Simulation summary

r²SCAN+rVV10 gives Zr₂N₂Po (No. 11) an incompressibility of 106 GPa.

r²SCAN+rVV10 gives Cs₂HgSnS₄ (No. 14) a shear elastic modulus of 7 GPa and a Young's modulus of 19 GPa.